Simulation summary

When the gas-phase dissociative ionization e⁻ + ZrCl(OMe)2 → ZrCl(OMe) + OCH3⁺ (rearranged) + 2 e⁻ is calculated with r²SCAN-D4//ωB97X-D3(BJ) (remark: not checked against measurements; a ground state's spin is unsure), the thermochemical threshold Eth(0 K) is 12.46 eV.
When SiMeCl3 adsorbed on bare RuAl(110) (molecular adsorption, coverage 1.00 nm⁻²) is calculated with rev-vdW-DF2 (remark: at best metastable, as a reacted form is lower in r2SCAN+rVV10), the shortest Cl-Ru bond length between adsorbate and surface is 2.62 Å.
When a niobium substitutional on indium in indium phosphide (charge state 0, 2 unpaired spins, defect concentration 1e20 cm⁻³) is calculated with PBEsol (partly with r²SCAN force constants) + T-matrix and Boltzmann transport (remark: the same calculation in r2SCAN missed its lab check; leaves out scattering by the defect's spin or reorientation; from a small supercell, whose images affect the defect strongly), the suppression of the phonon thermal conductivity at room temperature is 42 % and the 1/κ_defective − 1/κ_pristine at room temperature is 14 m K/kW.
We ran PBEsol on HSE06 geometries on the complex formed by a boron substitutional on silicon and a carbon substitutional on silicon in β-silicon nitride (charge +1, spin 1, about Cs symmetry, nucleus: N with 3 Si at 1.70 to 1.73 Å, 2.59 Å from the atom with the most spin) and found that its a_iso(¹⁴N) is 2.51 MHz, its b(¹⁴N) in A∥ = a + 2b is 2.45 MHz, its CQ(¹⁴N) is -1.77 MHz and its Voronoi spin population of the atom is 0.090 electrons.
We ran LAK on r²SCAN geometries on an O atom (bonded to 4 In; 3.49 Å from the defect) (the higher in coupling of 2 such) at interstitial H (charge +1; as a hydroxyl; nearest metals In at 2.4 Å, In at 2.4 Å, In at 2.8 Å, In at 2.9 Å and In at 3.3 Å) in amorphous In2O3 (remark: such values missed their lab check; a learned potential made the glass) and found that its C_Q(¹⁷O) is -2.13 MHz.
We ran PBEsol on HSE06 geometries on platinum at an interstitial site in α-quartz silica (charge +1, spin 1/2, about C2 symmetry, nucleus: Si with 4 O at 1.59 to 1.67 Å, 2.78 Å from the atom with the most spin, mean of 2 alike) (remark: the isotropic part lacks core polarization) and found that its Fermi-contact hyperfine coupling a for silicon-29 is 3.11 MHz and its anisotropic ²⁹Si hyperfine constant b (A∥ = a + 2b) is -0.40 MHz.
We ran DFT-r2SCAN on N adatom on hcp Ru(0001), one per simulation cell (in-plane cell area 101 Å²) (remark: not checked against measurements) and found that its k∥-conserving fraction of electron reflection is 0.62 and its interband reflection probability of electrons is 0.30.
When bcc Mo Σ3 (112)[11̄0] symmetric tilt grain boundary containing Cu solute (areal solute density 1/0.73 nm⁻²) is calculated with DFT-r2SCAN (remark: this method missed its lab check), the segregation energy at the most stable site, relative to a substitutional site in bulk Mo (negative = favorable segregation) is -0.32 eV.